First-principles data

Hf(MeCp)2Me(OMe) adsorbed on amorphous HfO2 with 6.7 OH per nm², coverage 0.42 per nm², intact by r2SCAN+rVV10 (remark: one small patch, and a learned potential made the glass) -> net Bader charge of the adsorbate 0.02 e, vacuum-level change caused by the adsorbate -0.07 eV
the reaction Al(C2H5)2I* → Al(C2H5)2* + I* on Al-terminated Al3Ta(110) by r2SCAN+rVV10//rev-vdW-DF2 (remark: this method puts whole depositions too far uphill) -> ΔE_rxn (species adsorbed separately) 0.41 eV
one W atom on substrate-free monolayer 1H-WS2 with an isolated O_S point defect in the top S sublayer, adsorbed from above by r2SCAN+rVV10 (remark: this method missed its lab check) -> z coordinate relative to the sheet's mid-plane 2.07 Å
aqueous cleavage of the Si-Ge bond of Si(OSiH3)3-GeH3 (a cluster model of SiGe under its native oxide) by water, model with 3 extra explicit waters, reacting associatively in pure water by r2SCAN-D4/SMD//B3LYP-D4 (remark: this method missed its lab check) -> reactant-complex free energy at 25 °C, referenced to the free reactants 23.4 kJ mol⁻¹, Gibbs free energy change at 25 °C from the separated reactants to transition state 1 (Si-O bond-forming step) 52.4 kJ mol⁻¹, G(first intermediate, adduct) − G(separated reactants) at 25 °C 50.6 kJ mol⁻¹, Gibbs free energy ΔG at 25 °C of the second transition state, in which the Si–Ge bond breaks and H is transferred, referenced to infinitely separated reactants 88.7 kJ mol⁻¹, ΔG of the second intermediate vs. separated reactants (bond broken, new group bound to the center, 25 °C) 42.5 kJ mol⁻¹, ΔG of the product complex vs. separated reactants (25 °C) -82.9 kJ mol⁻¹
the aqueous half-reaction [Ni(H2O)6]³⁺ + e⁻ ⇌ [Ni(H2O)6]²⁺ by ωB97M-V/C-PCM//B3LYP-D4 with no outer waters and a literature proton hydration energy (remark: the same calculation in ωB97M-V/SMD missed its lab check) -> E°_red (vs. SHE) 4.70 V
reaction Ru(dmbd)(CO)3* → Ru(CO)3* + dmbd* on Ru(0001) precovered with 1.3 dmbd per nm², 1.59 nm² cell, dmbd: 2,3-dimethylbutadiene by RPBE//rev-vdW-DF2 (remark: a lower path may have been missed; only an estimate, as no saddle converged) -> apparent activation energy relative to the gas-phase reactant -0.02 eV
hydroxylated tetragonal SrTiO3(001), SrO-ended, with 3.3 OH that bridge two Sr and 3.3 lattice OH per nm², band of the bend of OH bonded to two Sr and Ti (the higher in wavenumber of 2 such; 4 modes per cell), 1.2 nm² cell by rev-vdW-DF2 (remark: such values missed their lab check in r2SCAN+rVV10; the real surface's full reconstruction is left out) -> intensity-weighted mean harmonic frequency 1164 1/cm
amorphous In-Ga-Zn-O (In:Ga:Zn = 4:2:3), O atom (bonded to 2 In and 2 Zn; 3.61 Å from the defect) at interstitial H (charge +1; as a hydroxyl; nearest metals Zn at 2.5 Å, Zn at 2.7 Å, Zn at 2.8 Å, In at 2.9 Å and Ga at 3.6 Å) by r2SCAN (remark: not checked against measurements; a learned potential made the glass; without the cell's charged background, about 0.2 eV higher per unit of positive charge; with the core hole its sign may differ) -> initial-state O 1s binding energy relative to the average for oxygen in the defect-free film 0.38 eV, initial-state ΔBE(O 1s) vs. the same atom without the defect 0.27 eV
gas-phase reaction ZnMe(CF3) → Zn(CF3) + Me by r2SCAN-D4//PBE0-D3(BJ) (remark: the same calculation in ωB97M-V missed its lab check) -> BDE_298 288.7 kJ mol⁻¹
an isolated pair of neutral Co and Pd atoms, lowest electronic state found, relative to the separate atoms by scalar-relativistic ωB97M-V (remark: not checked against measurements) -> two-body interaction energy at 0.3 Å separation 7942.0 eV, two-body interaction energy at 0.35 Å separation 5335.6 eV, two-body interaction energy at 0.4 Å separation 3702.5 eV, two-body interaction energy at 0.45 Å separation 2652.3 eV, two-body interaction energy at 0.5 Å separation 1950.6 eV, two-body interaction energy at 0.6 Å separation 1030.1 eV
C54 TiSi2, Au atom occupying a Ti lattice site (Au_Ti) by RPBE (remark: not checked against measurements) -> V_rel 4.3 Å3, dE_f/dε for biaxial strain in the (001) plane, tension positive -63 meV/%, ∂E_form/∂ε for [100] uniaxial loading with free lateral relaxation, tensile strain positive 1 meV/%
amorphous InGaZnO4 (cooled at 270 K/ps), Zn atom (bonded to 5 O; 3.71 Å from the defect) at an O vacancy (charge +2; the missing O was bonded to 1 In, 1 Ga and 1 Zn; nearest metals Ga at 1.7 Å, Zn at 2.4 Å, In at 2.9 Å, Zn at 3.1 Å and In at 3.6 Å) by HSE06 on r2SCAN geometries (remark: such values missed their lab check; a learned potential made the glass; the structure isn't a minimum in HSE06) -> C_Q(⁶⁷Zn) 7.7 MHz
reaction Al(C2H5)(Cp)* → Al(Cp)* + C2H5* on Al-terminated RuAl(100) by r2SCAN+rVV10//rev-vdW-DF2 (remark: this method puts whole depositions too far uphill) -> ΔE_rxn (species adsorbed separately) 0.65 eV
a-SiO2 (4.1 OH/nm²), etch step (*O)SiF3 + CF4(g) → *OCF3 + SiF4(g) (CF4 breaking the last Si-O back bond; once the site has reacted with 2 HF), Si site, reactant r(Si-F) = 1.56, 1.57, 1.57 Å and r(Si-O) = 1.60 Å, rupture of the 1.60 Å bond, A_cell = 1.45 nm² by rev-vdW-DF2//r2SCAN+rVV10 (remark: not checked against measurements; a better way to the gas may need less; one patch of a glass that a learned potential made; one site of one small amorphous model; the surface is metastable, as it has a lower form) -> desorption energy E_des of the volatile product 0.20 eV
CuAl2-type Mo2B, geometry optimized at the r²SCAN level by LAK + Boltzmann transport with a constant mean free path (remark: the same calculation in r2SCAN missed its lab check; the lattice has imaginary phonons at 295 K in one or more functionals) -> apparent Hall density at T = 295 K based on the magnitude of the average RH 3.52 ×10²² cm⁻³, carrier Hall mobility normalised to a mean free path of 1 nm at 295 K 2.18 cm2/V·s
amorphous In-Ga-Zn oxide (In:Ga:Zn = 10:1:1), O atom (bonded to 2 In and 1 Zn; to 3 In without the defect; 3.55 Å from the defect) at interstitial H (charge -1; as a hydroxyl; nearest metals In at 2.4 Å, In at 2.5 Å, In at 2.6 Å, In at 2.7 Å and In at 2.9 Å) by HSE06 on r2SCAN geometries (remark: such values missed their lab check; a learned potential made the glass; the structure isn't a minimum in HSE06; it may ionize in a larger cell; metals trap two of the electrons, and in HSE06 such forms are almost never as stable as charge +1; includes a lasting rearrangement of the glass) -> nuclear quadrupole coupling constant C_Q of ¹⁷O 5.17 MHz